Simulation summary

interstitial-type H defect near the boundary of non-crystalline ZrO₂ on non-crystalline Al₂O₃, within amorphous ZrO₂, 5.8 Å off interface 2, attached to 1 O in charge state q = +1, to 2 Zr in charge state q = -1 by r²SCAN (remark: one site in one model; the H stays a proton, with its electrons on the stack's own atoms; its depth differs with its charge; the same calculation in HSE06 missed its lab check) → effective U for charge state 0 -2.00 eV
Si vacancy near the Al₂O₃/4H-SiC(0001) interface, 0.8 Å into 4H-SiC from interface 1, the Si face (0001) against Al₂O₃, site bonded to 3 C + 1 O by TASK (remark: one site in one model; the defect moves or rebonds away from this site; includes a wider rearrangement of the stack; not converged with the cell's size; the same calculation in HSE06 missed its lab check) → effective U for charge state -3 0.66 eV
O_i defect in amorphous Ga-Zn oxide, cation ratio Ga:Zn = 1:2, site stable as a peroxide at charge 0, O coordinated by Ga (1.94 Å) and Ga (1.94 Å), its partner O by Zn (2.05 Å) and Zn (2.06 Å) by DD-PBE0 (remark: a learned potential made the glass; not checked against measurements, and a related check on crystals missed; a single hole may be bound too weakly; one site in one model; a lower form exists; includes a lasting rearrangement of the glass) → defect correlation energy U_eff -0.64 eV
interstitial-type H defect near the interface of an orthorhombic Hf₀.₅Zr₀.₅O₂(100) layer on non-crystalline Al₂O₃, within amorphous Al₂O₃, 3.6 Å off interface 1, attached to 1 O in charge state q = +1, to 2 Al in charge state q = -1 by HISS (remark: one site in one model; includes a wider rearrangement of the stack; the same calculation in HSE06 missed its lab check) → effective U for charge state 0 -3.24 eV